Relaxed structures from a DFT study of the reaction O-AlBr2* + H2O → O-AlBr(OH)* + HBr (co-reactant's ligand exchange; following O-H* + AlBr3 → O-AlBr2* + HBr; the grafted Al is bonded to one O and one OH of the surface) on α-cristobalite SiO2(101) with 4.9 single silanols per nm²

They can include metastable forms, forms that only their symmetry keeps from distorting, and reference structures, such as a clean host or a free molecule. Many lattices were held, and may come from another functional. Learned potentials proposed many of the starting structures, and made any amorphous part.

A slab (1 Al, 2 Br, 17 H, 65 O and 32 Si atoms), relaxed in r2SCAN+rVV10 with the first 40 atoms held:
117
Lattice="12.8567 0 0 -2.0524 12.6918 0 0 0 25" pbc="T T F"
H 7.08 2.814 6
H 3.353 5.987 6
H -0.375 9.16 6
H 8.755 12.333 6
H 1.73 0.184 6.474
H 10.859 3.357 6.474
H 7.132 6.53 6.474
H 3.405 9.703 6.474
O 5.86 1.102 7.332
O 2.133 4.275 7.332
O 11.262 7.448 7.332
O 7.535 10.621 7.332
Si 6.589 2.542 7.355
Si 2.862 5.715 7.355
Si -0.866 8.888 7.355
Si 8.264 12.061 7.355
Si 2.254 0.294 7.843
O 9.266 0.518 7.774
Si 11.383 3.467 7.843
O 5.539 3.691 7.774
Si 7.656 6.64 7.843
O 1.812 6.864 7.774
Si 3.929 9.813 7.843
O 10.942 10.037 7.774
O 0 2.816 7.898
O 9.129 5.989 7.898
O 5.402 9.162 7.898
O 1.675 12.335 7.898
Si 5.232 0.017 8.345
O 2.383 1.84 8.29
Si 1.505 3.19 8.345
O 11.512 5.013 8.29
Si 10.634 6.363 8.345
O 7.785 8.186 8.29
Si 6.907 9.536 8.345
O 4.058 11.358 8.29
O 7.806 2.577 8.414
O 4.078 5.75 8.414
O 0.351 8.923 8.414
O 9.48 12.096 8.414
Si 1.647 8.063 8.847
Si 9.105 1.717 8.86
O 10.407 2.673 8.867
Si 5.377 4.895 8.855
O 6.683 5.847 8.866
O 2.954 9.016 8.868
Si 10.786 11.239 8.853
O -0.775 12.202 8.863
O 5.23 0.68 9.817
O 1.527 3.835 9.82
O 10.63 6.997 9.829
O 6.961 10.176 9.823
O 1.411 7.461 10.324
O 8.916 1.136 10.363
O 5.175 4.352 10.363
O 10.644 10.656 10.353
O 0.033 2.183 11.219
Si 0.833 3.592 11.25
O 5.522 8.476 11.203
O 1.748 11.695 11.233
Si 4.561 0.429 11.262
O 9.225 5.333 11.295
Si 9.989 6.764 11.291
Si 6.306 9.893 11.263
O 3.559 1.632 11.644
O -0.174 4.807 11.579
O 8.972 7.97 11.644
O 5.254 11.087 11.58
Si 1.924 7.669 11.843
Si 9.388 1.332 11.905
Si 5.654 4.549 11.9
Si -1.737 10.89 11.886
O 3.397 7.027 12.015
O 7.12 3.92 12.113
O 10.865 0.737 12.16
O 2.083 9.233 12.192
O -0.271 10.288 12.194
O -1.637 12.467 12.233
O 9.471 2.892 12.297
O 5.768 6.106 12.331
Si 4.914 7.477 12.326
O 5.765 0.438 12.353
Si 12.414 1.134 12.367
O 1.981 3.595 12.387
Si 8.66 4.288 12.409
O 11.174 6.804 12.391
O 7.44 9.925 12.41
Si 1.299 10.635 12.391
Si -0.383 5.916 12.746
Si 5.004 12.238 12.675
O 8.347 0.494 12.844
Si 3.322 2.779 12.772
O 4.598 3.766 12.842
O 0.904 6.898 12.833
Si 8.799 9.112 12.791
O 10.044 10.14 12.826
O 5.082 8.322 13.71
O -0.195 1.811 13.832
O 1.696 11.258 13.809
O 8.804 4.94 13.887
H 0.725 1.824 14.136
O 4.557 11.405 14.067
O 2.966 2.136 14.22
H 9.698 5.072 14.229
O -0.722 5.185 14.157
H 4.951 10.515 14.154
H -0.378 4.296 14.301
O 8.701 8.482 14.274
H 8.108 7.737 14.412
H 4.52 8.171 14.484
H 3.709 1.816 14.766
Al 2.813 11.455 15.122
H 0.399 11.674 15.642
Br 5.487 0.889 15.919
Br 3.481 9.559 16.286
O 1.142 11.629 16.263
H 1.126 12.429 16.806

A slab (1 Al, 2 Br, 17 H, 65 O and 32 Si atoms), relaxed in r2SCAN+rVV10 with the first 40 atoms held:
117
Lattice="12.8567 0 0 -2.0524 12.6918 0 0 0 25" pbc="T T F"
H 7.08 2.814 6
H 3.353 5.987 6
H -0.375 9.16 6
H 8.755 12.333 6
H 1.73 0.184 6.474
H 10.859 3.357 6.474
H 7.132 6.53 6.474
H 3.405 9.703 6.474
O 5.86 1.102 7.332
O 2.133 4.275 7.332
O 11.262 7.448 7.332
O 7.535 10.621 7.332
Si 6.589 2.542 7.355
Si 2.862 5.715 7.355
Si -0.866 8.888 7.355
Si 8.264 12.061 7.355
Si 2.254 0.294 7.843
O 9.266 0.518 7.774
Si 11.383 3.467 7.843
O 5.539 3.691 7.774
Si 7.656 6.64 7.843
O 1.812 6.864 7.774
Si 3.929 9.813 7.843
O 10.942 10.037 7.774
O 0 2.816 7.898
O 9.129 5.989 7.898
O 5.402 9.162 7.898
O 1.675 12.335 7.898
Si 5.232 0.017 8.345
O 2.383 1.84 8.29
Si 1.505 3.19 8.345
O 11.512 5.013 8.29
Si 10.634 6.363 8.345
O 7.785 8.186 8.29
Si 6.907 9.536 8.345
O 4.058 11.358 8.29
O 7.806 2.577 8.414
O 4.078 5.75 8.414
O 0.351 8.923 8.414
O 9.48 12.096 8.414
Si 5.382 4.901 8.844
Si 1.645 8.061 8.843
Si 9.102 1.719 8.855
O 10.412 2.665 8.869
O 6.684 5.854 8.863
O 2.951 9.016 8.868
Si 10.782 11.237 8.855
O -0.775 12.197 8.865
O 5.225 0.652 9.836
O 10.663 6.996 9.827
O 6.97 10.177 9.826
O 1.553 3.772 9.855
O 5.196 4.362 10.346
O 1.403 7.417 10.302
O 8.861 1.157 10.357
O 10.606 10.663 10.354
O 9.308 5.248 11.237
O 5.503 8.479 11.175
O 1.721 11.664 11.233
Si 4.555 0.384 11.28
O 0.076 2.12 11.275
Si 0.895 3.519 11.306
Si 10.035 6.696 11.282
Si 6.325 9.868 11.264
O -0.11 4.738 11.627
O 8.978 7.865 11.643
O 5.278 11.057 11.616
O 3.583 1.591 11.714
Si 1.942 7.618 11.81
Si 9.389 1.309 11.882
Si 5.707 4.581 11.867
Si 11.087 10.826 11.894
O 10.85 0.645 12.017
O 3.419 6.976 11.959
O 7.167 3.934 12.051
O 2.094 9.19 12.125
O -0.298 10.208 12.125
O 9.502 2.848 12.343
O 5.83 6.136 12.307
Si 4.919 7.466 12.294
Si 1.263 10.56 12.347
O -1.679 12.385 12.325
O 5.749 0.351 12.389
Si 12.375 1.06 12.361
Si 8.707 4.26 12.386
O 11.212 6.74 12.388
O 7.452 9.848 12.415
O 2.014 3.489 12.478
Si 5.035 12.227 12.681
O 8.375 0.466 12.844
Si 3.423 2.77 12.824
O 4.616 3.847 12.782
Si -0.338 5.87 12.767
O 0.943 6.863 12.828
Si 8.793 8.997 12.795
O 10.031 10.037 12.822
O 5.004 8.337 13.676
O 12.516 1.808 13.802
O 8.865 5.008 13.82
O 1.637 11.123 13.796
O 4.616 11.385 14.113
O -0.655 5.167 14.196
H 5.079 10.526 14.208
O 3.45 2.19 14.348
H 9.684 4.868 14.31
H 8.53 7.372 14.301
O 8.634 8.33 14.253
H -0.228 4.32 14.369
H 4.601 8.008 14.489
H 12.405 1.285 14.6
H 4.266 2.535 14.794
Al 2.909 11.254 14.92
H 3.957 0.655 15.195
Br 6.512 2.396 15.466
O 4.667 0.149 15.658
H 5.452 0.908 15.727
Br 3.267 9.556 16.367

A slab (1 Al, 2 Br, 17 H, 65 O and 32 Si atoms), relaxed in r2SCAN+rVV10 with the first 40 atoms held:
117
Lattice="12.8567 0 0 -2.0524 12.6918 0 0 0 25" pbc="T T F"
H 7.08 2.814 6
H 3.353 5.987 6
H -0.375 9.16 6
H 8.755 12.333 6
H 1.73 0.184 6.474
H 10.859 3.357 6.474
H 7.132 6.53 6.474
H 3.405 9.703 6.474
O 5.86 1.102 7.332
O 2.133 4.275 7.332
O 11.262 7.448 7.332
O 7.535 10.621 7.332
Si 6.589 2.542 7.355
Si 2.862 5.715 7.355
Si -0.866 8.888 7.355
Si 8.264 12.061 7.355
Si 2.254 0.294 7.843
O 9.266 0.518 7.774
Si 11.383 3.467 7.843
O 5.539 3.691 7.774
Si 7.656 6.64 7.843
O 1.812 6.864 7.774
Si 3.929 9.813 7.843
O 10.942 10.037 7.774
O 0 2.816 7.898
O 9.129 5.989 7.898
O 5.402 9.162 7.898
O 1.675 12.335 7.898
Si 5.232 0.017 8.345
O 2.383 1.84 8.29
Si 1.505 3.19 8.345
O 11.512 5.013 8.29
Si 10.634 6.363 8.345
O 7.785 8.186 8.29
Si 6.907 9.536 8.345
O 4.058 11.358 8.29
O 7.806 2.577 8.414
O 4.078 5.75 8.414
O 0.351 8.923 8.414
O 9.48 12.096 8.414
Si 9.106 1.72 8.848
Si 5.382 4.896 8.848
Si 10.773 11.236 8.849
O 10.41 2.672 8.867
O 6.682 5.852 8.865
Si 1.65 8.065 8.857
O 2.954 9.021 8.865
O -0.775 12.188 8.87
O 5.248 0.642 9.836
O 1.543 3.79 9.847
O 10.68 7.014 9.817
O 6.922 10.192 9.821
O 8.903 1.141 10.342
O 5.219 4.323 10.35
O 10.501 10.65 10.326
O 1.47 7.479 10.353
O 9.307 5.272 11.202
O 5.521 8.478 11.212
Si 4.612 0.375 11.296
O 0.135 2.111 11.303
Si 0.911 3.532 11.307
Si 10.036 6.717 11.26
Si 6.298 9.896 11.274
O 1.787 11.652 11.276
O 8.972 7.875 11.618
O 3.606 1.585 11.672
O -0.111 4.732 11.651
O 5.261 11.069 11.687
Si 11.071 10.774 11.834
Si 9.447 1.317 11.857
Si 5.745 4.533 11.868
Si 1.968 7.679 11.886
O -0.314 10.127 11.882
O 10.906 0.654 12.023
O 7.216 3.911 12.091
O 3.449 7.067 12.094
O 9.589 2.871 12.27
O 5.846 6.091 12.272
O 2.071 9.237 12.283
Si 1.172 10.583 12.345
O -1.643 12.325 12.278
O 5.805 0.413 12.398
Si 12.443 1.019 12.369
O 2.077 3.552 12.437
Si 8.767 4.259 12.355
O 11.204 6.755 12.377
Si 4.988 7.457 12.362
O 7.478 9.911 12.377
O 8.404 0.547 12.826
Si 3.441 2.755 12.78
O 4.71 3.741 12.82
Si -0.342 5.89 12.763
O 0.942 6.865 12.84
Si 8.77 9.014 12.754
O 10.069 9.976 12.827
Si 5.078 12.255 12.762
O -0.203 1.691 13.838
O 8.983 4.963 13.809
O 5.181 8.173 13.812
O 1.174 11.238 13.788
H 9.885 4.926 14.16
O -0.73 5.212 14.193
H 6.072 8.132 14.188
O 8.4 8.315 14.176
O 3.373 2.124 14.29
H 8.751 7.431 14.34
O 4.807 11.662 14.27
H 4.831 10.704 14.399
H -0.251 4.42 14.46
H -0.012 1.088 14.571
H 2.52 1.805 14.624
H 4.474 0.981 15.009
H 3.549 12.497 15.087
Al 1.365 11.562 15.445
O 4.754 0.151 15.477
Br 1.585 0.024 16.258
Br 2.145 9.843 16.676

A slab (1 Al, 2 Br, 17 H, 65 O and 32 Si atoms), relaxed in r2SCAN+rVV10 with the first 40 atoms held:
117
Lattice="12.8567 0 0 -2.0524 12.6918 0 0 0 25" pbc="T T F"
H 7.08 2.814 6
H 3.353 5.987 6
H -0.375 9.16 6
H 8.755 12.333 6
H 1.73 0.184 6.474
H 10.859 3.357 6.474
H 7.132 6.53 6.474
H 3.405 9.703 6.474
O 5.86 1.102 7.332
O 2.133 4.275 7.332
O 11.262 7.448 7.332
O 7.535 10.621 7.332
Si 6.589 2.542 7.355
Si 2.862 5.715 7.355
Si -0.866 8.888 7.355
Si 8.264 12.061 7.355
Si 2.254 0.294 7.843
O 9.266 0.518 7.774
Si 11.383 3.467 7.843
O 5.539 3.691 7.774
Si 7.656 6.64 7.843
O 1.812 6.864 7.774
Si 3.929 9.813 7.843
O 10.942 10.037 7.774
O 0 2.816 7.898
O 9.129 5.989 7.898
O 5.402 9.162 7.898
O 1.675 12.335 7.898
Si 5.232 0.017 8.345
O 2.383 1.84 8.29
Si 1.505 3.19 8.345
O 11.512 5.013 8.29
Si 10.634 6.363 8.345
O 7.785 8.186 8.29
Si 6.907 9.536 8.345
O 4.058 11.358 8.29
O 7.806 2.577 8.414
O 4.078 5.75 8.414
O 0.351 8.923 8.414
O 9.48 12.096 8.414
Si 9.111 1.722 8.844
Si 1.648 8.064 8.849
O 10.409 2.68 8.865
Si 5.379 4.891 8.855
O 6.678 5.852 8.866
O 2.955 9.017 8.869
Si 10.777 11.237 8.851
O -0.772 12.188 8.867
O 5.255 0.641 9.837
O 1.545 3.845 9.816
O 10.678 7.019 9.816
O 6.887 10.16 9.842
O 8.959 1.129 10.337
O 1.435 7.464 10.333
O 10.533 10.659 10.336
O 5.207 4.304 10.352
O 0.196 2.106 11.225
O 9.212 5.356 11.204
Si 4.635 0.377 11.305
Si 0.917 3.555 11.269
Si 10.019 6.758 11.259
Si 6.314 9.919 11.329
O 1.848 11.631 11.291
O 5.527 8.504 11.362
O -0.144 4.718 11.631
O 9.011 7.961 11.619
O 3.601 1.559 11.682
Si 9.511 1.387 11.838
Si -1.737 10.815 11.838
O 5.304 11.112 11.758
Si 5.721 4.478 11.88
Si 1.945 7.632 11.858
O -0.27 10.154 11.903
O 3.424 6.998 12.03
O 10.962 0.738 12.085
O 7.203 3.874 12.091
O 9.638 2.956 12.175
O -1.582 12.371 12.247
Si 8.743 4.291 12.336
O 5.828 6.045 12.276
O 2.094 9.184 12.273
O 5.835 0.444 12.4
Si 12.518 1.07 12.361
O 2.097 3.607 12.372
O 11.185 6.742 12.38
Si 4.943 7.386 12.377
O 7.518 9.964 12.401
Si 1.231 10.561 12.352
O 8.445 0.666 12.814
Si 3.388 2.726 12.791
O 4.696 3.682 12.844
Si -0.368 5.863 12.757
O 0.924 6.835 12.827
Si 8.819 9.081 12.775
O 10.117 10.041 12.845
Si 5.14 12.353 12.773
O -0.126 1.748 13.825
O 8.956 4.938 13.813
O 1.322 11.164 13.822
O 4.992 7.968 13.914
H 0.773 1.705 14.185
O 2.981 2.118 14.238
H 9.861 4.906 14.156
O -0.747 5.18 14.184
O 8.451 8.389 14.198
H 5.872 8.042 14.309
O 5.012 11.743 14.298
H -0.31 4.353 14.417
H 8.937 7.601 14.46
H 3.539 1.481 14.708
H 3.753 8.991 14.774
H 4.186 10.521 14.784
H 4.822 12.386 14.998
O 3.51 9.866 15.148
Al 1.864 10.659 15.369
Br 0.547 9.156 16.407
Br 2.488 12.595 16.475

A slab (1 Al, 2 Br, 17 H, 65 O and 32 Si atoms), relaxed in r2SCAN+rVV10 with the first 40 atoms held:
117
Lattice="12.8567 0 0 -2.0524 12.6918 0 0 0 25" pbc="T T F"
H 7.08 2.814 6
H 3.353 5.987 6
H -0.375 9.16 6
H 8.755 12.333 6
H 1.73 0.184 6.474
H 10.859 3.357 6.474
H 7.132 6.53 6.474
H 3.405 9.703 6.474
O 5.86 1.102 7.332
O 2.133 4.275 7.332
O 11.262 7.448 7.332
O 7.535 10.621 7.332
Si 6.589 2.542 7.355
Si 2.862 5.715 7.355
Si -0.866 8.888 7.355
Si 8.264 12.061 7.355
Si 2.254 0.294 7.843
O 9.266 0.518 7.774
Si 11.383 3.467 7.843
O 5.539 3.691 7.774
Si 7.656 6.64 7.843
O 1.812 6.864 7.774
Si 3.929 9.813 7.843
O 10.942 10.037 7.774
O 0 2.816 7.898
O 9.129 5.989 7.898
O 5.402 9.162 7.898
O 1.675 12.335 7.898
Si 5.232 0.017 8.345
O 2.383 1.84 8.29
Si 1.505 3.19 8.345
O 11.512 5.013 8.29
Si 10.634 6.363 8.345
O 7.785 8.186 8.29
Si 6.907 9.536 8.345
O 4.058 11.358 8.29
O 7.806 2.577 8.414
O 4.078 5.75 8.414
O 0.351 8.923 8.414
O 9.48 12.096 8.414
Si 1.649 8.064 8.849
Si 9.109 1.721 8.852
O 10.409 2.677 8.864
Si 5.379 4.894 8.854
O 6.68 5.851 8.866
O 2.955 9.018 8.869
Si 10.776 11.237 8.853
O -0.773 12.188 8.867
O 5.239 0.636 9.839
O 1.54 3.834 9.822
O 10.671 7.017 9.817
O 6.922 10.173 9.826
O 1.444 7.464 10.337
O 10.537 10.666 10.344
O 8.936 1.153 10.354
O 5.196 4.337 10.362
O 0.134 2.126 11.229
O 9.205 5.344 11.203
Si 4.6 0.404 11.305
Si 0.881 3.563 11.263
Si 9.994 6.758 11.252
O 5.461 8.534 11.268
Si 6.267 9.945 11.277
O 1.751 11.688 11.302
O -0.163 4.752 11.595
O 8.971 7.957 11.592
O 5.265 11.161 11.616
O 3.601 1.626 11.655
Si 9.431 1.382 11.88
Si 5.681 4.546 11.895
Si 1.913 7.669 11.87
Si 11.06 10.835 11.869
O -0.329 10.187 12.006
O 10.899 0.763 12.128
O 7.155 3.941 12.138
O 3.39 7.056 12.113
O 9.547 2.949 12.254
O 5.79 6.116 12.284
O 2.046 9.229 12.251
O -1.655 12.393 12.276
O 5.781 0.432 12.415
Si 12.455 1.1 12.376
O 2.039 3.61 12.39
Si 8.704 4.32 12.362
O 11.151 6.756 12.383
Si 4.922 7.471 12.363
O 7.434 9.945 12.393
Si 1.189 10.605 12.376
Si -0.395 5.877 12.74
O 8.373 0.62 12.831
Si 3.364 2.767 12.784
O 0.88 6.873 12.83
Si 8.745 9.069 12.752
O 10.025 10.053 12.84
Si 5.071 12.288 12.761
O 4.637 3.767 12.851
O -0.168 1.802 13.829
O 8.935 5.029 13.813
O 1.356 11.192 13.85
O 5.052 8.158 13.857
H 0.731 1.739 14.187
O 2.993 2.129 14.229
H 9.84 4.981 14.158
O -0.751 5.15 14.154
H 5.961 8.327 14.154
O 8.374 8.334 14.156
O 4.909 11.485 14.164
H -0.399 4.262 14.295
H 8.703 7.436 14.289
H 3.611 1.546 14.692
H 3.919 9.3 14.655
H 4.668 12.003 14.946
O 3.2 9.484 15.314
Al 1.887 10.81 15.419
H 2.952 8.648 15.731
Br 4.849 0 16.388
Br 0.431 9.689 16.747

A slab (1 Al, 2 Br, 17 H, 65 O and 32 Si atoms), relaxed in r2SCAN+rVV10 with the first 40 atoms held:
117
Lattice="12.8567 0 0 -2.0524 12.6918 0 0 0 25" pbc="T T F"
H 7.08 2.814 6
H 3.353 5.987 6
H -0.375 9.16 6
H 8.755 12.333 6
H 1.73 0.184 6.474
H 10.859 3.357 6.474
H 7.132 6.53 6.474
H 3.405 9.703 6.474
O 5.86 1.102 7.332
O 2.133 4.275 7.332
O 11.262 7.448 7.332
O 7.535 10.621 7.332
Si 6.589 2.542 7.355
Si 2.862 5.715 7.355
Si -0.866 8.888 7.355
Si 8.264 12.061 7.355
Si 2.254 0.294 7.843
O 9.266 0.518 7.774
Si 11.383 3.467 7.843
O 5.539 3.691 7.774
Si 7.656 6.64 7.843
O 1.812 6.864 7.774
Si 3.929 9.813 7.843
O 10.942 10.037 7.774
O 0 2.816 7.898
O 9.129 5.989 7.898
O 5.402 9.162 7.898
O 1.675 12.335 7.898
Si 5.232 0.017 8.345
O 2.383 1.84 8.29
Si 1.505 3.19 8.345
O 11.512 5.013 8.29
Si 10.634 6.363 8.345
O 7.785 8.186 8.29
Si 6.907 9.536 8.345
O 4.058 11.358 8.29
O 7.806 2.577 8.414
O 4.078 5.75 8.414
O 0.351 8.923 8.414
O 9.48 12.096 8.414
Si 1.647 8.063 8.846
Si 9.107 1.72 8.855
O 10.408 2.675 8.867
Si 5.377 4.892 8.855
O 6.68 5.849 8.866
O 2.955 9.016 8.869
Si 10.787 11.238 8.856
O -0.775 12.201 8.864
O 5.236 0.669 9.825
O 1.528 3.855 9.809
O 10.631 7.015 9.824
O 6.926 10.171 9.827
O 1.407 7.455 10.321
O 8.928 1.151 10.362
O 5.187 4.312 10.351
O 10.651 10.656 10.36
O 0.079 2.179 11.213
Si 0.851 3.603 11.244
O 9.206 5.343 11.249
O 1.757 11.688 11.245
Si 4.565 0.425 11.272
Si 9.986 6.763 11.279
O 5.505 8.508 11.287
Si 6.278 9.927 11.278
O -0.182 4.798 11.575
O 5.248 11.135 11.602
O 3.561 1.627 11.651
O 8.963 7.959 11.663
Si 1.923 7.654 11.839
Si 9.422 1.364 11.893
Si 5.667 4.524 11.886
Si -1.723 10.89 11.895
O 3.394 7.008 12.006
O 10.893 0.76 12.145
O 7.138 3.908 12.124
O 2.087 9.217 12.192
O -0.261 10.285 12.207
O -1.629 12.463 12.242
O 9.513 2.925 12.285
O 5.791 6.089 12.262
O 5.758 0.443 12.381
Si 12.445 1.144 12.369
O 2.017 3.645 12.358
Si 8.677 4.305 12.386
O 11.159 6.791 12.39
Si 4.91 7.438 12.357
O 7.459 10.002 12.382
Si 1.312 10.625 12.403
Si -0.39 5.907 12.742
Si 5.034 12.291 12.704
O 8.374 0.552 12.84
Si 3.322 2.783 12.773
O 4.62 3.747 12.843
O 0.895 6.889 12.827
Si 8.782 9.138 12.759
O 10.055 10.122 12.827
O -0.171 1.84 13.821
O 8.87 5 13.846
O 5.083 8.099 13.825
O 1.753 11.234 13.815
H 0.738 1.802 14.161
O 2.892 2.162 14.203
H 9.773 4.996 14.197
O -0.744 5.177 14.152
O 8.475 8.539 14.246
O 4.696 11.541 14.15
H -0.367 4.304 14.314
H 8.458 7.581 14.349
H 4.33 8.223 14.421
H 5.514 10.96 14.646
H 3.52 1.67 14.76
H 6.958 9.643 14.877
Al 3.034 11.387 14.942
O 6.411 10.294 15.365
H 5.866 9.771 15.976
Br 3.267 9.469 16.223
Br 4.884 0.55 16.262

A slab (1 Al, 1 Br, 16 H, 65 O and 32 Si atoms), relaxed in r2SCAN+rVV10 with the first 40 atoms held:
115
Lattice="12.8567 0 0 -2.0524 12.6918 0 0 0 25" pbc="T T F"
H 7.08 2.814 6
H 3.353 5.987 6
H -0.375 9.16 6
H 8.755 12.333 6
H 1.73 0.184 6.474
H 10.859 3.357 6.474
H 7.132 6.53 6.474
H 3.405 9.703 6.474
O 5.86 1.102 7.332
O 2.133 4.275 7.332
O 11.262 7.448 7.332
O 7.535 10.621 7.332
Si 6.589 2.542 7.355
Si 2.862 5.715 7.355
Si -0.866 8.888 7.355
Si 8.264 12.061 7.355
Si 2.254 0.294 7.843
O 9.266 0.518 7.774
Si 11.383 3.467 7.843
O 5.539 3.691 7.774
Si 7.656 6.64 7.843
O 1.812 6.864 7.774
Si 3.929 9.813 7.843
O 10.942 10.037 7.774
O 0 2.816 7.898
O 9.129 5.989 7.898
O 5.402 9.162 7.898
O 1.675 12.335 7.898
Si 5.232 0.017 8.345
O 2.383 1.84 8.29
Si 1.505 3.19 8.345
O 11.512 5.013 8.29
Si 10.634 6.363 8.345
O 7.785 8.186 8.29
Si 6.907 9.536 8.345
O 4.058 11.358 8.29
O 7.806 2.577 8.414
O 4.078 5.75 8.414
O 0.351 8.923 8.414
O 9.48 12.096 8.414
Si 1.644 8.062 8.845
Si 9.107 1.719 8.856
O 10.409 2.673 8.867
Si 5.378 4.896 8.86
O 6.683 5.848 8.865
O 2.954 9.014 8.869
Si 10.784 11.237 8.855
O -0.774 12.198 8.863
O 5.234 0.668 9.823
O 1.537 3.832 9.822
O 10.65 7.007 9.822
O 6.956 10.158 9.834
O 1.391 7.445 10.313
O 8.92 1.152 10.366
O 5.184 4.378 10.38
O 10.616 10.657 10.351
O 0.064 2.166 11.218
O 9.207 5.332 11.236
O 5.492 8.486 11.242
O 1.73 11.686 11.226
Si 4.543 0.418 11.259
Si 0.855 3.581 11.258
Si 9.985 6.757 11.267
Si 6.307 9.883 11.277
O 3.561 1.632 11.64
O -0.171 4.787 11.579
O 8.963 7.959 11.613
O 5.271 11.096 11.589
Si 1.896 7.657 11.832
Si 9.403 1.364 11.901
Si 5.636 4.568 11.928
Si 11.093 10.875 11.888
O 3.368 7.009 11.999
O 10.872 0.768 12.164
O 7.115 3.967 12.155
O 2.06 9.223 12.166
O -0.299 10.258 12.156
O -1.654 12.447 12.244
O 9.466 2.922 12.305
O 5.749 0.419 12.359
Si 12.432 1.133 12.376
O 1.999 3.599 12.398
Si 8.665 4.324 12.391
O 5.729 6.121 12.393
O 11.148 6.771 12.388
Si 4.866 7.486 12.353
O 7.433 9.907 12.431
Si 1.263 10.618 12.375
Si -0.398 5.895 12.741
Si 5.024 12.269 12.65
O 8.349 0.534 12.839
Si 3.322 2.753 12.801
O 0.877 6.891 12.828
Si 8.789 9.072 12.788
O 10.018 10.119 12.822
O 4.597 3.752 12.854
O 4.947 8.365 13.732
O -0.173 1.826 13.829
O 8.884 5.031 13.842
O 1.652 11.226 13.795
O -0.746 5.157 14.149
O 4.602 11.465 14.087
H 0.733 1.766 14.172
O 2.973 2.09 14.225
H 9.795 5.046 14.175
O 8.651 8.374 14.236
H 4.989 10.571 14.184
H -0.388 4.272 14.29
H 8.525 7.419 14.267
H 4.502 8.064 14.532
H 3.634 1.525 14.701
Al 2.881 11.556 14.935
O 4.765 0.497 15.451
H 5.171 0.84 16.249
Br 3.226 9.914 16.483

A slab (1 Al, 1 Br, 16 H, 65 O and 32 Si atoms), relaxed in r2SCAN+rVV10 with the first 40 atoms held:
115
Lattice="12.8567 0 0 -2.0524 12.6918 0 0 0 25" pbc="T T F"
H 7.08 2.814 6
H 3.353 5.987 6
H -0.375 9.16 6
H 8.755 12.333 6
H 1.73 0.184 6.474
H 10.859 3.357 6.474
H 7.132 6.53 6.474
H 3.405 9.703 6.474
O 5.86 1.102 7.332
O 2.133 4.275 7.332
O 11.262 7.448 7.332
O 7.535 10.621 7.332
Si 6.589 2.542 7.355
Si 2.862 5.715 7.355
Si -0.866 8.888 7.355
Si 8.264 12.061 7.355
Si 2.254 0.294 7.843
O 9.266 0.518 7.774
Si 11.383 3.467 7.843
O 5.539 3.691 7.774
Si 7.656 6.64 7.843
O 1.812 6.864 7.774
Si 3.929 9.813 7.843
O 10.942 10.037 7.774
O 0 2.816 7.898
O 9.129 5.989 7.898
O 5.402 9.162 7.898
O 1.675 12.335 7.898
Si 5.232 0.017 8.345
O 2.383 1.84 8.29
Si 1.505 3.19 8.345
O 11.512 5.013 8.29
Si 10.634 6.363 8.345
O 7.785 8.186 8.29
Si 6.907 9.536 8.345
O 4.058 11.358 8.29
O 7.806 2.577 8.414
O 4.078 5.75 8.414
O 0.351 8.923 8.414
O 9.48 12.096 8.414
Si 9.106 1.719 8.856
O 10.408 2.674 8.868
Si 5.378 4.895 8.856
O 6.682 5.85 8.864
Si 1.65 8.063 8.85
O 2.953 9.021 8.866
Si 10.782 11.237 8.857
O -0.775 12.197 8.864
O 5.221 0.67 9.822
O 1.518 3.835 9.821
O 10.651 7.007 9.823
O 6.938 10.191 9.818
O 1.449 7.455 10.331
O 8.919 1.147 10.364
O 5.192 4.35 10.366
O 10.607 10.653 10.354
O 0.042 2.19 11.243
O 9.188 5.347 11.239
O 5.453 8.518 11.189
Si 6.256 9.92 11.245
O 1.672 11.741 11.248
Si 4.514 0.458 11.257
Si 0.832 3.607 11.259
Si 9.97 6.768 11.261
O 3.552 1.695 11.617
O -0.189 4.823 11.569
O 8.947 7.977 11.584
O 5.221 11.126 11.576
Si 9.389 1.367 11.902
Si 5.643 4.572 11.909
Si 1.913 7.708 11.863
Si 11.067 10.874 11.897
O 3.389 7.104 12.122
O 10.854 0.772 12.185
O 7.113 3.96 12.171
O 2.043 9.282 12.165
O -0.327 10.27 12.19
O -1.689 12.447 12.244
O 9.465 2.927 12.29
O 5.772 6.14 12.297
O 5.719 0.456 12.359
Si 12.414 1.142 12.392
O 1.98 3.65 12.392
Si 8.663 4.326 12.393
O 11.122 6.798 12.395
Si 4.926 7.511 12.358
O 7.394 9.954 12.391
Si 1.231 10.664 12.399
Si 4.986 12.294 12.65
Si -0.407 5.933 12.733
Si 8.726 9.092 12.742
O 8.323 0.545 12.835
Si 3.305 2.805 12.79
O 4.581 3.805 12.849
O 0.861 6.935 12.821
O 9.987 10.098 12.826
O -0.177 1.817 13.849
O 8.917 5.023 13.845
O 5.141 8.291 13.781
O 1.619 11.271 13.819
O -0.758 5.2 14.144
O 4.551 11.496 14.084
H 0.738 1.777 14.172
O 2.948 2.132 14.205
H 9.83 4.984 14.17
H 6.008 8.174 14.196
O 8.375 8.367 14.156
H 4.922 10.6 14.209
H -0.334 4.354 14.33
H 8.742 7.488 14.312
H 3.626 1.584 14.686
Al 2.838 11.647 14.961
O 4.767 0.621 15.39
H 5.12 0.952 16.216
Br 3.174 10.154 16.629
